Calculations on the transition state for the gas-phase protolysis reaction GeCl4 + CH3SH → GeCl3SCH3 + HCl (reaction path with 2S+1 = 1) with ωB97X-D3(BJ) yield a Ge···Cl separation in the bond undergoing cleavage of 2.62 Å, a MBO of the breaking Ge–Cl bond of 0.50, a H···S separation in the bond undergoing cleavage of 1.49 Å, a MBO of the breaking H–S bond of 0.63, a length of the developing germanium–sulfur bond of 2.30 Å and a MBO(Ge···S) for the bond being formed of 0.79.